{"formula": "damiaoite (In2Pt)", "case": "(311) facet, 7.7 Å thick film", "xc": "r²SCAN", "surface energy [J/m²]": 1.17}
{"formula": "ScPb2BiO6", "sg": "P21/c", "case": "(010) surface, 5.8 Å film", "xc": "DFT-LDA", "remark": "doubtful: it includes the strain energy of another functional's geometry", "surface energy [J/m²]": 0.84}
{"formula": "Ge3Ni2Sc(001)", "sg": "No. 139", "case": "11.9 Å thick film", "xc": "HSE", "remark": "doubtful: it includes the strain energy of another functional's geometry", "surface energy [J/m²]": 1.41}
{"formula": "Cl6In2Zr(001)", "sg": "No. 12", "case": "5.7 Å thick film", "xc": "SOGGA", "remark": "doubtful: it includes the strain energy of another functional's geometry", "surface energy [J/m²]": 0.02}